rSCAN run on AlGaMgS3Se (Cm, No. 8) finished: theoretical bandgap = 2.68 eV
DFT-r2SCAN run on Al2GaInS6 (R3, No. 146) finished: theoretical bandgap = 2.19 eV